Formula, Symmetry, System, Method, Remark, Result
potassium sodium manganese chloride (K2NaMnCl6), "I4/m, #87", -, PBEsol+DMFT, -, largest screened d-shell local moment in the paramagnetic phase 4.052 μB; max. instantaneous d moment 4.138 μB
cubic rubidium nickel fluoride, -, -, PBEsol+DMFT, -, largest screened d-shell local moment in the paramagnetic phase 1.931 μB; max. instantaneous d moment 1.948 μB
Hf-Cr-Al compound HfCrAl6, "P4/mmm, #123", "Ni_Cr center, on 1 of 4 sublattice sites", PBEsol+DMFT, -, largest screened d-shell local moment in the paramagnetic phase 2.140 μB; max. instantaneous d moment 2.760 μB
C3Hf4N4Ti3, "R3m, #160", -, PBEsol+DMFT, -, largest screened d-shell local moment in the paramagnetic phase 0.162 μB; max. instantaneous d moment 1.494 μB
lanthanum iron aluminum oxide (LaFe2AlO6), "Imm2, #44", "(100) surface, d_slab = 8.4 Å", PBEsol+DMFT, -, largest screened d-shell local moment in the paramagnetic phase 4.699 μB; max. instantaneous d moment 4.727 μB
sodium lithium cobalt hydride (Na2LiCoH6), "P-3m1, #164", "(11-20) surface, d_slab = 5.0 Å", PBEsol+DMFT, -, largest screened d-shell local moment in the paramagnetic phase 0.024 μB; max. instantaneous d moment 1.169 μB
Fe-Pt compound FePt6, "Immm, #71", -, PBEsol+DMFT, -, largest screened d-shell local moment in the paramagnetic phase 2.751 μB; max. instantaneous d moment 2.929 μB
Fe2PtPdNi4, P4/mmm, "neutral Pt vacancy, 32-atom cell", PBEsol+DMFT, -, largest screened d-shell local moment in the paramagnetic phase 2.756 μB; max. instantaneous d moment 2.916 μB
linzhiite (iron disilicide), -, "Ca_Fe center, on 1 of 8 sublattice sites", PBEsol+DMFT, -, largest screened d-shell local moment in the paramagnetic phase 0.494 μB; max. instantaneous d moment 1.652 μB
Fe-Pt compound Fe2Pt, "Fd-3m, #227", -, PBEsol+DMFT, -, largest screened d-shell local moment in the paramagnetic phase 2.161 μB; max. instantaneous d moment 2.554 μB
D022 VPt3, I4/mmm, "Si substituting for V, 1 in 8", PBEsol+DMFT, -, largest screened d-shell local moment in the paramagnetic phase 0.646 μB; max. instantaneous d moment 1.975 μB
tungsten ruthenium palladium silicide (WRuPdSi3), "Pmm2, #25", -, PBEsol+DMFT, -, largest screened d-shell local moment in the paramagnetic phase 0.024 μB; max. instantaneous d moment 1.441 μB; quasiparticle mass renormalisation 1.018
B2 TiRu, Pm-3m, "Au substituting for Ti, 1 in 16", PBEsol+DMFT, -, largest screened d-shell local moment in the paramagnetic phase 0.067 μB; max. instantaneous d moment 1.561 μB
AsH2MnO5, "C2/c, #15", "neutral Vac_As center, 36-atom host supercell", PBEsol+DMFT, not the ground state, largest screened d-shell local moment in the paramagnetic phase 3.359 μB; max. instantaneous d moment 3.539 μB
L12 titanium trialuminide, -, "Cd_Ti center, 25% Cd-doped", PBEsol+DMFT, -, largest screened d-shell local moment in the paramagnetic phase 0.148 μB; max. instantaneous d moment 1.657 μB
Ta-Nb-Mo-Co compound Ta2NbMoCo8, "P3m1, #156", -, PBEsol+DMFT, -, largest screened d-shell local moment in the paramagnetic phase 0.324 μB; max. instantaneous d moment 1.789 μB
Ru-Co-Cu compound RuCoCu2, "P4/mmm, #123", -, PBEsol+DMFT, -, largest screened d-shell local moment in the paramagnetic phase 1.151 μB; max. instantaneous d moment 1.659 μB
calcium lanthanum ruthenium oxide (Ca2LaRuO6), "R-3, #148", "Fe_Ru center, on 1 of 4 sublattice sites", PBEsol+DMFT, -, largest screened d-shell local moment in the paramagnetic phase 3.047 μB; max. instantaneous d moment 3.282 μB
Ti-Ta-Zn compound Ti2TaZn6, "P6/mmm, #191", "(10-10) surface, d_slab = 18.9 Å", PBEsol+DMFT, -, largest screened d-shell local moment in the paramagnetic phase 0.623 μB; max. instantaneous d moment 1.820 μB; quasiparticle mass renormalisation 1.360
hafnium zirconium cobalt antimonide (Hf3Zr3CoSb2), "P-62m, #189", -, PBEsol+DMFT, -, largest screened d-shell local moment in the paramagnetic phase 0.123 μB; max. instantaneous d moment 1.444 μB
calcium nickel antimonide (CaNiSb2), "P4/nmm, #129", "(100) surface, d_slab = 4.3 Å", PBEsol+DMFT, -, largest screened d-shell local moment in the paramagnetic phase 0.094 μB; max. instantaneous d moment 0.965 μB; quasiparticle mass renormalisation 1.215
iron nickel boride (FeNi2B2), "C2/m, #12", -, PBEsol+DMFT, -, largest screened d-shell local moment in the paramagnetic phase 1.346 μB; max. instantaneous d moment 2.046 μB; quasiparticle mass renormalisation 2.976
iron(II) niobate, "C2/m, #12", "(010) surface, d_slab = 5.6 Å", PBEsol+DMFT, -, largest screened d-shell local moment in the paramagnetic phase 3.881 μB; max. instantaneous d moment 3.899 μB
vanadium palladium nickel germanide (VPd2NiGe2), "P2_1/m, #11", "(001) surface, d_slab = 7.2 Å", PBEsol+DMFT, -, largest screened d-shell local moment in the paramagnetic phase 2.443 μB; max. instantaneous d moment 2.879 μB
Co-Cu-Al compound CoCu2Al, "C2/m, #12", "(010) surface, d_slab = 4.0 Å", PBEsol+DMFT, -, largest screened d-shell local moment in the paramagnetic phase 1.215 μB; max. instantaneous d moment 1.661 μB; quasiparticle mass renormalisation 3.132
tantalum niobium carbide (Ta7NbC8), "P2/m, #10", -, PBEsol+DMFT, -, largest screened d-shell local moment in the paramagnetic phase 0.062 μB; max. instantaneous d moment 1.658 μB
lanthanum nickel phosphide (La2Ni4P3), "I-4m2, #119", "(100) surface, d_slab = 3.9 Å", PBEsol+DMFT, -, largest screened d-shell local moment in the paramagnetic phase 0.153 μB; max. instantaneous d moment 1.016 μB; quasiparticle mass renormalisation 1.225
vanadium carbide (V3C), "Cmcm, #63", "Cr_V center (15-fold site), on 1 of 18 sublattice sites", PBEsol+DMFT, -, largest screened d-shell local moment in the paramagnetic phase 0.155 μB; max. instantaneous d moment 1.936 μB
dicalcium manganate, -, "(010) slab, thickness ≈ 14 Å, indices referred to the ordered cell, Pb substituted for the outermost Ca", PBEsol+DMFT, -, largest screened d-shell local moment in the paramagnetic phase 3.015 μB; max. instantaneous d moment 3.206 μB
Fe-Al compound Fe2Al, "P-3m1, #164", "(0001) surface, d_slab = 12.7 Å", PBEsol+DMFT, -, largest screened d-shell local moment in the paramagnetic phase 2.324 μB; max. instantaneous d moment 2.552 μB
Ta-Nb-Fe-Ga compound Ta2NbFe8Ga, "P3m1, #156", -, PBEsol+DMFT, -, largest screened d-shell local moment in the paramagnetic phase 0.658 μB; max. instantaneous d moment 1.894 μB
manganese iron germanide (Mn4FeGe3), "P-31m, #162", -, PBEsol+DMFT, -, largest screened d-shell local moment in the paramagnetic phase 3.126 μB; max. instantaneous d moment 3.373 μB